Si0.5Ge0.5(100), with OH on each dimer's Si and H on its Ge, on alternate sides of the row, O atom (in O3Ru; bonded to Ru, and to 2 Si of the surface) of reacted RuO4 (split into O2Ru (on Ge and Si), O (on Si) and O (on Ge and Si)), coverage 0.82 per nm² | HSE06 ΔSCF on r²SCAN+rVV10 geometries (remark: its lab check passed, but had no case like this; one random arrangement of the alloy; other products may be lower) | EB(O 1s) (adsorbate-free surface E_vac = 0, calibrated to one experimental line): 536.32 eV
gas-phase dissociative ionization e⁻ + MoCl4(thf)2 → MoCl4(thf) + THF⁺ + 2 e⁻, thf: tetrahydrofuran | r²SCAN-D4//ωB97X-D3(BJ) (remark: not checked against measurements) | thermodynamic energy threshold E_thr at 0 K: 9.62 eV